DFT results

ωB97M-V/SMD//B3LYP-D4 with no outer waters run on AsO(C₆H₄O₂)⁻ (aq), trigonal pyramidal, singlet, ligand bound by 2 phenolic O; ligand, in any protonation state: catecholate finished: Wiberg bond index between As and the ligand's phenolic O = 0.60, Wiberg index of the arsenic–oxo bond = 1.23
r2SCAN with semicore states run on amorphous ternary oxide containing gallium and zinc in a mole ratio of 5 to 1, O atom (bonded to 3 Ga at 1.80 to 1.93 Å), defect-free, melt-quenched sample 3 (remark: such values missed their lab check; a learned potential made the glass) finished: C_Q(¹⁷O) = 5.41 MHz
r2SCAN on HSE06 geometries run on HfSiO4 (I41/amd), Co on Hf's site, charge -1, spin 2, about C2v symmetry, nucleus: O with 1 Si at 1.59 Å and 1 Hf at 2.01 Å, 2.64 Å from the atom with the most spin, mean of 2 alike (remark: in a test radical the isotropic part was over 25% off the all-electron value) finished: ¹⁷O A_iso = -1.28 MHz, ¹⁷O dipolar hyperfine coupling T (A∥ = a_iso + 2T) = -1.43 MHz
HISS run on N dangling bond (backed by two Ga and one Al) near the interface of Si₃N₄ on the polar faces of Al₀.₂₅Ga₀.₇₅N, 0.9 Å into the Al0.25Ga0.75N from interface 2, the N face, (000-1), of Al0.25Ga0.75N against Si3N4, total charge 0, reaction: N-H + H′2 → N-H′ + HH′ (remark: one path at one site in one model; not checked against measurements) finished: initial-state energy E_IS referenced to the isolated neutral passivated dangling bond and H₂(g) = 0.15 eV, ΔE_TS relative to a lone neutral passivated DB and H₂ gas = 2.40 eV, final-state energy minus the summed energies of the separate neutral passivated site and gas-phase H₂ molecule = 0.15 eV
harmonic transition-state theory on RPBE//rev-vdW-DF2 run on step from cyclo[CCH(O)CH₂CH₂CCHCH₂CH₂]* and O* (initial state) to cyclo[CCCH₂CH₂CCH(O)CH₂CH₂]* and OH* (final state) on the Ir(100) facet finished: log10(k_f/s⁻¹) at 200 °C, per site at unit coverages = 1.4, log10(k_f/s⁻¹) at 300 °C, per site at unit coverages = 3.4, log10(k_f/s⁻¹) at 400 °C, per site at unit coverages = 4.8, log₁₀(k_−1/s⁻¹), reverse step, per site with θ = 1 for each reacting adsorbate, T = 300 °C = -1.1
r2SCAN on HSE06 geometries run on 4H-silicon carbide, Mg on the Si site next to F on the C site, 4H polytype, charge 0, spin 1/2, on the hexagonal site of C and the quasi-cubic site of Si, about C1 symmetry, nucleus: Si with 4 C at 1.88 to 1.89 Å, 2.92 Å from the atom with the most spin (remark: this charge is never the stable one) finished: spin density integrated over the atom's Voronoi cell = 0.021 electrons
r2SCAN+rVV10//rev-vdW-DF2 run on ligand stripping of Al(CH₃CH(CH₂)CH₃)2* to the mono-ligated Al(CH₃CH(CH₂)CH₃)* with CH₃CH(CH₂)CH₃* left adsorbed on Al-terminated Ni₂Al₃(101̄1) (remark: this method puts whole depositions too far uphill) finished: ΔE_r (each adsorbed species calculated separately) = -0.63 eV
BEEF-vdW on rev-vdW-DF2 geometries run on pristine MgO(100), ordered monolayer of the sulfonic acid C12H26O3S (R-SO3H → RSO3* + H*, R = dodecyl, H* on a surface anion), 1-molecule cell, 3.79 molecules/nm² (remark: this kind of calculation missed its lab check; such changes were mostly too negative) finished: vacuum level shift ΔE_vac on coating, excluding band bending = 0.92 eV
r2SCAN run on B on Ru's site in amorphous Ru80P20, mean over sites (remark: not checked against measurements; a learned potential made the glass; some hops differ from the host atom's; sites were chosen for an easy hop of the host's atom) finished: solute–vacancy binding energy for an adjacent Ru vacancy (positive = attraction) = 0.04 eV
r2SCAN run on wurtzite AlN with Sr on 8.33% of the cation sites and Ti on 8.33% of the cation sites, stress-free, one quasi-random Al40Sr4Ti4N48 cell, lowest unconstrained path found for polarization reversal in 48 formula units (remark: not checked against measurements) finished: energy barrier to polarisation reversal, ΔE_b = 72.0 meV per formula unit
rev-vdW-DF2 run on dissociation SiH₂I₂* → SiHI₂* + H* on the mixed Ru/Si-terminated RuSi(110) surface (CsCl structure) precovered with 3.1 PF₃ per nm², 0.97 nm² of surface per periodic cell (remark: this method missed its lab check on clean surfaces' barriers; the clean surface's value is doubtful) finished: transition-state energy relative to that on the clean surface, both referenced to the gas phase = 0.84 eV
optB88-vdW on rev-vdW-DF2 geometries run on unmodified copper (110), ordered monolayer of the thiol C6H6S (R-SH → RS* + ½ H2, R = phenyl), 2-molecule cell, 3.19 molecules/nm² (remark: not checked against measurements; without the metal adatoms that real thiolates bind; a thicker slab binds a little more weakly; a ring has leant over, and binds through its carbons) finished: reaction energy per molecule relative to the uncoated surface and gas-phase molecules (negative = favorable) = -2.00 eV
r2SCAN run on In-Ga-Zn oxide (amorphous, 1:1:4 metal atomic ratio), Zn atom (bonded to 5 O; 3.52 Å from the defect) at an O vacancy with one H 4.2 Å away (charge -1; as H on metal; the missing O was bonded to 4 Zn; the metals nearest to the vacant site are Zn at 1.5 Å, Zn at 1.7 Å, In at 2.1 Å, Zn at 2.7 Å and Zn at 3.3 Å) (remark: such values missed their lab check; a learned potential made the glass; it may ionize in a larger cell; metals trap two of the electrons, and in HSE06 such forms are almost never as stable as charge +1) finished: ⁶⁷Zn NMR quadrupolar coupling parameter C_Q = -8.9 MHz, asymmetry parameter η of the electric field gradient tensor = 0.63
r2SCAN on r2SCAN+rVV10 geometries run on hydroxylated m-HfO₂(001) at a bridging OH coverage of 7.6 nm⁻², surface O atom (bonded to O and 3 Hf; 2.2 Å below the adsorbate-free surface's top heavy atom) beside reacted F2 (split into 2 × F (on Hf)), adsorbed at a surface density of 0.95 × 10¹⁴ per cm² (remark: other products may be lower; less sure, as electrons probably drifted into a level that the hole pulls down) finished: Bader charge on O in the core-hole state, including the charge of the hole = -0.40 e
HSE06 ΔSCF on r2SCAN geometries run on In-Ga-Zn oxide (amorphous, 3:2:1 metal atomic ratio), O atom (of those within 4 Å) whose 1s level changes most at an O vacancy holding one H (charge +1) (remark: not checked against measurements; a learned potential made the glass; some sites include a lasting rearrangement of the glass) finished: O 1s binding energy shift scatter (1σ, 25 sites) = 0.57 eV
LAK on r2SCAN geometries run on In-Ga-Zn oxide (amorphous, 1:2:1 metal atomic ratio), Ga atom (with a share of the trapped electrons; neighbours O at 1.88, 1.97 and 2.03 Å; nearest metal Zn at 2.71 Å; 1.57 Å from the defect) at an O vacancy (charge 0; the missing O was bonded to 1 In, 1 Ga and 1 Zn; nearest metals Ga at 1.6 Å, Zn at 1.8 Å, In at 2.5 Å, Zn at 3.2 Å and Ga at 3.3 Å) (remark: such values missed their lab check; a learned potential made the glass) finished: C_Q (e²qQ/h) of ⁷¹Ga = -27.1 MHz, asymmetry parameter η of the electric field gradient tensor = 0.55
RPBE run on N diffusion along the Σ5 (210)[001] symmetric tilt grain boundary in fcc Ag (remark: the same calculation in r2SCAN missed its lab check) finished: [001] diffusion activation energy, migration plus any defect formation = 0.23 eV, [12̄0] diffusion activation energy, migration plus any defect formation = 0.25 eV, activation energy in the easiest direction minus the bulk value = -0.27 eV, segregation-corrected activation energy difference, Q_gb + E_seg − Q_bulk (easiest direction) = -0.57 eV
r2SCAN run on h-boron nitride (No. 194), B monovacancy next to O on the N site, at the measured lattice, charge -2, C2 symmetry, atom: the defect's O, with 2 B as neighbours finished: on-site IFC along the stiffest principal axis (rest of the lattice fixed) = 55.1 eV/Å², on-site force constant along the intermediate principal axis (all other atoms fixed) = 26.5 eV/Å², lowest eigenvalue of the single-atom Hessian (all other atoms frozen) = 5.17 eV/Å²
optB88-vdW on rev-vdW-DF2 geometries run on unmodified cobalt (0001), ordered monolayer of the phosphonic acid C7H9O3P (R-PO(OH)2 → RPO3H* + ½ H2, R = benzyl), 2-molecule cell, 4.76 molecules/nm² (remark: not checked against measurements) finished: reaction energy per molecule relative to the uncoated surface and gas-phase molecules (negative = favorable) = -2.45 eV
rev-vdW-DF2 run on pristine ZrN(100), ordered monolayer of the phosphonic acid C12H27O3P (R-PO(OH)2 → RPO3H* + ½ H2, R = dodecyl), 1-molecule cell, 4.77 molecules/nm² (remark: not checked against measurements) finished: reaction energy per molecule relative to the uncoated surface and gas-phase molecules (negative = favorable) = -4.77 eV, energy change per unit area on reaction of the gas with the uncoated surface (negative if energy is released) = -22.8 eV/nm², φ (uncoated substrate) = 2.73 eV
ωB97M-V//r2SCAN+rVV10 run on a-Al₂O₃ with 7.2 F/nm², ligand transfer F* + AlH(CH3)2 → H* + AlF(CH3)2, which hands H to a top Al atom (originally bonded to 2 O and 2 F), simulation cell with a 1.11 nm² cross-section parallel to the surface (remark: not checked against measurements; one patch of a glass that a learned potential made; the surface is metastable, as it has a lower form) finished: ΔE of the deepest bound state found vs. the separated reactants = -2.35 eV, energy of the separated products relative to the most strongly bound state found = 2.18 eV
r2SCAN run on Zn-Ti co-doped wurtzite AlN with 8.33% Zn and 8.33% Ti on the cation sites, (0001) film, equibiaxial strain 0%, one SQS realization (Al₄₀Zn₄Ti₄N₄₈), lowest unconstrained path found for polarization switching in 48 f.u. (remark: not checked against measurements) finished: energy barrier to polarisation reversal, ΔE_b = 78.2 meV per formula unit
rev-vdW-DF2 run on cyclo[C(CH2)CCHCHCH] adsorbed on Si-terminated PtSi(011) (axes b < a < c) precovered with 15.8 Si per nm², 1.58 nm² of surface per periodic cell (remark: this method missed its lab check on clean surfaces; the surface itself rearranges; the search may have missed a lower arrangement of the layer) finished: E_f (vs. CH₄(g), H₂(g)) = 5.86 eV, change in adsorption energy relative to the clean surface (positive = weaker binding) = -0.27 eV
harmonic transition-state theory on optB88-vdW//rev-vdW-DF2 run on CH₃NH₂* → CH₃NH* + H* on Al/Cu-terminated θ-CuAl₂(101) (remark: the same calculation in rev-vdW-DF2 missed its lab check on barriers) finished: log10 of the forward rate coefficient in s⁻¹ at 200 °C = 4.5, log10 of the forward rate coefficient in s⁻¹ at 300 °C = 6.0, log10 of the forward rate coefficient in s⁻¹ at 400 °C = 7.0, log₁₀(k_−1/s⁻¹), reverse step, per site with θ = 1 for each reacting adsorbate, T = 300 °C = 2.6, log10 of the fraction of gas-phase collisions with the surface that lead to reaction at 300 °C = -1.7
harmonic transition-state theory on optB88-vdW//rev-vdW-DF2 run on reaction Ru(CH2CHCHCH2)(PhEt)* → Ru(CH2CHCCH2)(PhEt)* + H* on Ru(10-15) precovered with 5.9 O per nm², 1.69 nm² cell, PhEt: ethylbenzene (remark: the same calculation in rev-vdW-DF2 missed its lab check on clean surfaces' barriers; the layer rearranges into a higher form than its reference, and a lower one may exist; the search may have missed a lower arrangement of the layer; may be too fast, as any rise to the separated fragments isn't counted) finished: log10 of the forward rate coefficient in s⁻¹ at 200 °C = 4.9, log10 of the forward rate coefficient in s⁻¹ at 300 °C = 6.3, log10 of the forward rate coefficient in s⁻¹ at 400 °C = 7.3, log10(s_r) at 300 °C, with s_r the reactive sticking coefficient without blocking by the layer = 0.0
rev-vdW-DF2 run on a single Pt adatom on monolayer MoTe2 (remark: the same calculation in r2SCAN+rVV10 missed its lab check on metal adatoms) finished: adsorption energy relative to the free atom (negative = bound) = -3.510 eV
r2SCAN+rVV10 on rev-vdW-DF2 geometries run on unmodified aluminum (111), ordered monolayer of the carboxylic acid C13H26O2 (R-COOH → RCOO* + ½ H2, R = dodecyl) (remark: this kind of calculation missed its lab check) finished: energetically most favorable coverage on a per-molecule basis (out of 3.63, 4.15 and 4.84) = 4.84 molecules/nm²
DD-r2SCAN run on beta-Ga2O3 (C2/m), Pd on Ga's site, on the Ga site with 6 O neighbours at a mean 2.00 Å, net spin 0 μB at charge +1 and 1 μB at charge 0 (remark: such values missed their lab check) finished: Franck–Condon shift d_FC in charge state +1, from the geometry of charge state 0 = 1.28 eV, S_HR in charge state +1, from the geometry of charge state 0 = 23, effective phonon energy ħΩ in charge state +1, along the +1/0 configuration coordinate = 51 meV, Franck–Condon shift d_FC in charge state 0, from the geometry of charge state +1 = 1.31 eV, S_HR in charge state 0, from the geometry of charge state +1 = 27, effective phonon energy ħΩ in charge state 0, along the +1/0 configuration coordinate = 44 meV
HSE06 run on monoclinic Al₇BN₈ (No. 8), Zn in an interstitial position, ordered alloy (remark: a lower state may be missing; the guest may have taken a host atom's site; the host's gap may be too narrow; this method missed its lab check) finished: charge-state transition level (+1/0) referenced to the VBM = 3.12 eV, charge-state transition level (+1/0) under the CBM = 1.93 eV
r2SCAN on HSE06 geometries run on wurtzite gallium nitride (No. 186), Fe on the Ga site next to As on the N site, charge -1, spin 2, about C1 symmetry, nucleus: As with 3 Ga at 2.26 Å and 1 Fe at 2.31 Å, part of the defect, 2.31 Å from the atom with the most spin finished: C_Q(⁷⁵As) = -30.8 MHz, spin density integrated over the atom's Voronoi cell = 0.070 electrons
harmonic transition-state theory on optB88-vdW//rev-vdW-DF2 run on Si₃H₈* → SiH₃SiH₂* + SiH₃* step on Si-terminated NiSi₂(111) already holding 1.7 PF₃* per nm², 1.15 nm² of surface per periodic cell (remark: the same calculation in rev-vdW-DF2 missed its lab check on clean surfaces' barriers; only an estimate, as no saddle converged) finished: log10 of the forward rate coefficient in s⁻¹ at 200 °C = 2.1, log10 of the forward rate coefficient in s⁻¹ at 300 °C = 3.8, log10 of the forward rate coefficient in s⁻¹ at 400 °C = 5.0
r2SCAN on PBEsol geometries run on W (Im-3m), Pt on W's site at the ⟨100⟩ edge dislocation, Burgers vector ⟨100⟩, line along ⟨011⟩, glide plane (011), one defect per 8.9 Å of line (remark: this method missed its lab check) finished: defect–dislocation interaction energy, with attraction counted as positive = 2.03 eV